Calculated properties

Compound; Symmetry; Case; Method; Work function [eV]
hexagonal LaPtAs(11-20) surface; #187; 10.8 Å film; N12; 3.3
orthorhombic BaNiGe(100) surface; #62; 8.8 Å film; DFT-LDA; 3.1